DFT results

Calculations on ScNbCoRu in P4mm with DFT-r2SCAN yield an ε_1 at 633 nm of 13 and an imaginary permittivity ε″ at 633 nm of 22. With r2SCAN+rVV10, we obtain for Bi2Cs3Pb in Ibam, orthorhombic an ε_1 at 633 nm of 10 and an imaginary permittivity ε″ at 633 nm of 8.0. Calculations on BiLa6P2S3 in C2/m, monoclinic with r2SCAN+rVV10 yield an ε_1 at 633 nm of 6.0 and an imaginary permittivity ε″ at 633 nm of 2.9. Calculations on BaPTa in P4/nmm, tetragonal with r2SCAN+rVV10 yield an ε_1 at 633 nm of 5.4 and an imaginary permittivity ε″ at 633 nm of 7.5. With DFT-r2SCAN, we obtain for Ir2La2Si in C2/c, monoclinic an ε_1 at 633 nm of 3.4 and an imaginary permittivity ε″ at 633 nm of 19. Calculations on BaGa2IrPd in P4/nmm, tetragonal with DFT-r2SCAN yield an ε_1 at 633 nm of -3.2 and an imaginary permittivity ε″ at 633 nm of 17. Calculations on BaFSb in P21/m, monoclinic with r2SCAN+rVV10 yield an ε_1 at 633 nm of -5.5 and an imaginary permittivity ε″ at 633 nm of 12. With DFT-r2SCAN, we obtain for pyrite-type OsTe2 an ε_1 at 633 nm of 24 and an imaginary permittivity ε″ at 633 nm of 3.8. Calculations on SrCa4Pd5 in P4/mmm with DFT-r2SCAN yield an ε_1 at 633 nm of -12 and an imaginary permittivity ε″ at 633 nm of 9.0. With DFT-r2SCAN, we obtain for AlTaZr2 in P4/mmm, tetragonal an ε_1 at 633 nm of 4.2 and an imaginary permittivity ε″ at 633 nm of 19. Calculations on Cu5InPd6 in Cmmm, orthorhombic with DFT-r2SCAN yield an ε_1 at 633 nm of -9.9 and an imaginary permittivity ε″ at 633 nm of 18. With DFT-r2SCAN, we obtain for Ga5Rh in I4/mcm, tetragonal an ε_1 at 633 nm of 11 and an imaginary permittivity ε″ at 633 nm of 29. Calculations on Au10CaIn in Pmmm, orthorhombic with DFT-r2SCAN yield an ε_1 at 633 nm of -9.1 and an imaginary permittivity ε″ at 633 nm of 13. With DFT-r2SCAN, we obtain for Ge3InLa2Rh4 in P-4m2, tetragonal an ε_1 at 633 nm of 0.48 and an imaginary permittivity ε″ at 633 nm of 16. Calculations on Zn2Al in I4/mmm with DFT-r2SCAN yield an ε_1 at 633 nm of -23 and an imaginary permittivity ε″ at 633 nm of 13. Calculations on LaGaAl2 in Cmcm with DFT-r2SCAN yield an ε_1 at 633 nm of -8.1 and an imaginary permittivity ε″ at 633 nm of 31. Calculations on N4TaZr3 in R-3m, rhombohedral with DFT-r2SCAN yield an ε_1 at 633 nm of -18 and an imaginary permittivity ε″ at 633 nm of 3.1. Calculations on Heusler MnPd2Sn with DFT-r2SCAN yield an ε_1 at 633 nm of -4.1 and an imaginary permittivity ε″ at 633 nm of 7.5. Calculations on Ca2LaSn in P4/mmm, tetragonal with DFT-r2SCAN yield an ε_1 at 633 nm of 2.4 and an imaginary permittivity ε″ at 633 nm of 15. Calculations on Ba2Pd in I41/amd with DFT-r2SCAN yield an ε_1 at 633 nm of -3.1 and an imaginary permittivity ε″ at 633 nm of 7.7. With DFT-r2SCAN, we obtain for PdPt9Ti2 in P4/mmm, tetragonal an ε_1 at 633 nm of -3.2 and an imaginary permittivity ε″ at 633 nm of 40. Calculations on IrNV2 in R3m, rhombohedral with DFT-r2SCAN yield an ε_1 at 633 nm of 4.9 and an imaginary permittivity ε″ at 633 nm of 38. With r2SCAN+rVV10, we obtain for CuLa3N in P4/mbm, tetragonal an ε_1 at 633 nm of -4.9 and an imaginary permittivity ε″ at 633 nm of 12. With DFT-r2SCAN, we obtain for CdLu2Rh3 in P-3m1, trigonal an ε_1 at 633 nm of -4.5 and an imaginary permittivity ε″ at 633 nm of 16.